First-principles data

* Ru3Co [No. 71]: r²SCAN average DOS within approximately ±0.2 eV of the Fermi level 1.077 states/eV per atom, mean Fermi velocity ⟨vF⟩ 3.642 10⁵ m/s, spin polarization around the Fermi energy -1.16 %, max. atomic spin moment ms 2.160 μB
* TiWN2 [No. 156], -0.8% uniaxial deformation along [1-100]: LAK average DOS within approximately ±0.2 eV of the Fermi level 0.576 states/eV per atom
* ScMoN2 [No. 25]: MS-PBEl average DOS within approximately ±0.2 eV of the Fermi level 0.666 states/eV per atom, mean Fermi velocity ⟨vF⟩ 2.225 10⁵ m/s
* WIrNi4 [No. 216], (001) plane strained biaxially by -1%: OFR2 average DOS within approximately ±0.2 eV of the Fermi level 1.047 states/eV per atom
* CoSi2 (cobalt disilicide) [No. 140]: DFT-LDA average DOS within approximately ±0.2 eV of the Fermi level 0.348 states/eV per atom
* FeCo4Pt [No. 191], [0001], [11-20] shear strain component = +4.5%: r²SCAN-L average DOS within approximately ±0.2 eV of the Fermi level 0.796 states/eV per atom, spin polarization around the Fermi energy -67.44 %, max. atomic spin moment ms 2.789 μB
* Ba2IrO6 [Fm-3m]: optB86b-vdW average DOS within approximately ±0.2 eV of the Fermi level 0.629 states/eV per atom
* FePdPtAu5 [No. 25]: HISS (remark: not the ground state) average DOS within approximately ±0.2 eV of the Fermi level 0.216 states/eV per atom, spin polarization around the Fermi energy 7.81 %, max. atomic spin moment ms 3.722 μB
* Ti2NbVSi4 [No. 47]: PBEsol+SOC average DOS within approximately ±0.2 eV of the Fermi level 0.564 states/eV per atom
* BaCaTaNbO6 [No. 216], +2% uniaxial deformation along [001]: AM05 average DOS within approximately ±0.2 eV of the Fermi level 0.260 states/eV per atom
* Sc2S [No. 186], at p = 2 GPa: GGA-PBEsol average DOS within approximately ±0.2 eV of the Fermi level 0.842 states/eV per atom
* Hf4AuGeC2 [No. 187], biaxially strained by +3% in the (0001) plane, cell otherwise fixed: r²SCAN average DOS within approximately ±0.2 eV of the Fermi level 0.445 states/eV per atom, total energy per atom referenced to zero strain 33.23 meV per atom, average in-plane normal stress (+ tensile, − compressive) 10.30 GPa